Computed values

HBr adsorbed on bare TaC(100), coverage 0.78 per nm², reacted: split into Br (on Ta) and H (on Ta), 1 Br-H bond opened | RPBE | shortest adsorbate–surface Br–Ta distance 2.61 angstrom